MACE-MPA-0 (machine-learned potential) predicts that rhombohedral Ga6InN7 (R3m, no. 160) has a cell volume per atom of 12.2 Å³/atom.
PBEsol gives CaSbO3 (R-3) a photon energy at which the absorption coefficient reaches 10 μm⁻¹ of 2.025 eV, a reflectivity R(λ = 589 nm) of 30.85 %, an index of refraction n for 589 nm light of 3.323, an optical constant k at λ = 589 nm of 0.731, an index of refraction n for 193 nm light of 2.084 and an optical constant k at λ = 193 nm of 1.080.
r²SCAN gives rhombohedral AgLiNi2Sc4 (R-3m, no. 166) a density of states within about 0.2 eV of the Fermi energy of 0.688 states/eV per atom, a VRH shear modulus G of 31.35 GPa, an E_Hill of 83.83 GPa, an elastic tensor component C11 of 127.5 GPa, an elastic tensor component C12 of 66.80 GPa and an elastic tensor component C13 of 64.86 GPa.
PBEsol predicts that monoclinic FeNi4Pt (C2/m, no. 12) (+3.6% shear strain between [001] and [010]) has a density of states within about 0.2 eV of the Fermi energy of 0.846 states/eV per atom, a DOS spin polarization near EF of -55.81 %, a maximum local spin moment of 2.817 μ_B, a total energy per atom referenced to zero strain of 6.696 meV/atom and a shear stress component of 5.220 GPa.
r²SCAN predicts that trigonal C8Hf3Si5 (P3m1, no. 156) has a cell volume per atom of 12.4 Å³/atom.
r²SCAN predicts that rhombohedral Cl6LiOs (R-3, no. 148) has a total magnetic moment per atom of 0.38 μ_B/atom.
vdW-DF-cx predicts that hexagonal Mo2NV (P6_3/mmc, no. 194) (remark: doubtful: it includes the strain energy of another functional's geometry) has a heat of formation of -0.17 eV/atom.
OFR2 predicts that cubic MoW (Fd-3m, no. 227) has a cell volume per atom of 15.6 Å³/atom.
HSE06 predicts that Mg2Ni2Si3 (C2/m) (at 8 GPa) has a density of states within about 0.2 eV of the Fermi energy of 0.211 states/eV per atom.
rev-vdW-DF2 predicts that orthorhombic selenium(IV) oxide (SeO2) (P2_12_12_1, no. 19) (+3.6% shear strain between [100] and [001]) (remark: doubtful) has an effective mass of electrons of 0.86 m₀.
r²SCAN gives tetragonal neptunium (Np) (P4/nmm, no. 129) (+3% biaxial strain in the (001) plane, other dimensions held) a softest optical mode frequency at q = 0 (negative if unstable) of 59.94 cm^-1.
LDA gives trigonal Hf2PtS8Zr (P3m1, no. 156) (remark: doubtful: it includes the strain energy of another functional's geometry) a heat of formation of -1.39 eV/atom.
HSE06 predicts that PtIrCu2Al2 (Fmm2) has a cell volume per atom of 14.5 Å³/atom.
TPSSh gives triclinic C14H14N4O6 (P-1, no. 2) (at 3 GPa) a calculated energy band gap of 2.95 eV.
HSE06 predicts that tetragonal Bi2ClO4Tm (P4/mmm, no. 123) has a total magnetic moment per atom of 0.25 μ_B/atom.
vdW-DF2 gives orthorhombic Cl2H5P (Imm2, no. 44) an effective mass of electrons of 0.48 m₀.